PdAgSn4(101) surface (space group P4/mmm, no. 123), 11.4 Å thick film by r²SCAN → workfunction 4.28 eV
WPd3, (100) film, about 9 Å thick ({0001} on the underlying hexagonal axes), with Au for the outermost Pd by HSE → workfunction 5.20 eV
Zr2Sn, (100) film, about 8 Å thick, with Al for the outermost Sn by WC → workfunction 3.61 eV
LaAu4AgGa2(11-20) surface (space group R-3m, no. 166), 4.4 Å thick film by r2SCAN+D4 → workfunction 4.03 eV